| Formula | Symmetry | System | measured | Method | Remark | Result |
|---|---|---|---|---|---|---|
| BiSb5Te9 | No. 8 | ultrathin sheet, 1L | - | PBE+D3(BJ) | - | energy of cleavage 0.5 J/m^2 |
| SiGe | Cm | (010) surface, 7.9 Å film, hydrogen-capped | - | DFT-PBE | - | electron affinity (EA) 3.5 eV |
| WTi3C4 | No. 12 | - | - | revTPSS | - | density of states N(E) averaged over approximately EF ± 0.4 eV 0.270 states/eV per atom |
| Cu2ScGaO4 | P-3m1 | Cd substituting for Cu, 12.5% Cd | - | revPBE | doubtful | total spin moment ms of the cell 0.000 μ_B; largest local magnetic moment (spin contribution) 0.000 μ_B |
| CuPt-ordered Al0.5Ga0.5As | - | (11-20) facet, 8.0 Å slab | - | DFT-PBE | doubtful: it includes the strain energy of another functional's geometry | surface energy γ 0.6 J/m^2 |
| AgTaS3 | Cmcm | neutral Ta vacancy, 30-atom cell, from the pure elements | - | PET-MAD-S 1.6 (machine-learned potential) | - | defect formation enthalpy ΔHf 5.7 eV |
| Ta2NbWO6 | Cm | - | - | DFT-PBEsol | - | mass per unit volume 10.90 g/cc; mean nearest-neighbour (NN) spacing 2.062 Å; cell parameter a 11.84 Å; b-axis lattice constant 2.769 Å; c-axis lattice parameter 7.466 Å; conventional unit-cell parameter β 113.9 deg |
| sapphire (Al2O3) | - | (0001) facet, 4.3 Å slab | bulk Al2O3 (α (sapphire), R-3c): band gap = 8.8 eV | DFT-PBE | - | computed Eg^dir 3.388 eV |